HfZr2Ga2 intermetallic (P4/mbm) | r²SCAN | cell volume per atom: 19.7 Å³/atom
orthorhombic silver aluminium oxide, H_O defect (2-fold site), 1 in 16 | HSE | substitution energy E_sub: 5.09 eV